DFT results

Within DFT-r2SCAN, CsK3V2F12 in P-4m2, tetragonal is found to have a magnetic moment per atom of 0.11 μB per atom.

SnSiO4 in Cmmm, orthorhombic (-1.6% biaxial strain in the (100) plane) was studied in DFT (LDA), where its lowest Γ-point phonon frequency excluding acoustic modes (imaginary reported as negative) equals 123.7 cm^-1 and its relative permittivity ε_r (electronic contribution, averaged over directions) equals 3.954.

Within DFT-PBEsol, TiHfCN in Cm, monoclinic (+1.5% uniaxial strain along [010], other dimensions held) is found to have a mean distance to the closest neighbouring atom of 2.175 Å, a minimum distance from Ti to its nearest neighbors of 2.123 Å and a longest center-to-vertex distance in the Ti coordination polyhedron of 2.248 Å.

MnPO4 in Cmcm (-1% biaxial strain in the (001) plane) was studied in SevenNet-0 (machine-learned potential), where its strain-induced change in total energy equals 1.271 meV per atom and its average of the two in-plane principal stresses (tension taken as positive) equals -1.822 GPa.

Within DFT-PBE, zinc blende GaP (+1.6% biaxial strain in the (001) plane) is found to have a static dielectric constant κ of 13.3. In experiments on unstrained GaP (zincblende, F-43m), the static permittivity is 11.1 (300 K).

Within DFT-PBE, TiSi2O6 in C222, orthorhombic is found to have an atomic volume of 16.1 Å³/atom.

Within r2SCAN+D3(BJ), Ga2AlP2As in P3m1 is found to have a computed minimum direct band gap of 1.992 eV.

Within DFT-r2SCAN, rhombohedral Ba2BiTaO6 (+0.8% biaxial strain in the (0001) plane) is found to have an effective mass of electrons of 0.52 m0.

Within DFT-PBEsol, WMo in Cmmm, orthorhombic (-3% biaxial strain in the (001) plane) is found to have a longest center-to-vertex distance in the Mo coordination polyhedron of 2.742 Å and an ε_zz (z normal to the (001) plane) of 2.561 %.

Within DFT-PBE, InGaAl2Sb4 in Pmm2, orthorhombic (at 2 GPa) is found to have an atomic volume of 30.6 Å³/atom.

Within GW (G0W0 from PBE), SnSi5 in P3m1, trigonal is found to have a computed minimum direct band gap of 0.978 eV.

BaNi4Cu5Ge4 in I4/mcm, tetragonal was studied in DFT-PBE, where its magnetic moment per atom equals 0.00 μB per atom.

Within DFT-r2SCAN, SiC in P3m1, trigonal is found to have a computed band gap of 2.12 eV. When SiC (4H, P63mc) is measured, the band gap is 3.28 eV.

TaNbO5 in P2/m, monoclinic (-1.5% biaxial strain in the (100) plane) was studied in DFT-PBEsol, where its a equals 5.680 Å, its lattice constant b equals 3.505 Å, its lattice parameter c equals 11.80 Å, its theoretical density equals 5.001 g/cm³, its mean distance to the closest neighbouring atom equals 1.856 Å and its minimum distance from Ta to its nearest neighbors equals 1.818 Å.

FePtPdNi in P2/m, monoclinic was studied in PET-OMat-S (machine-learned potential), where its atomic volume equals 13.1 Å³/atom.

Within PBE+U, GdPtAl in Pnma, orthorhombic is found to have a maximum site-projected spin moment of 6.930 Bohr magnetons.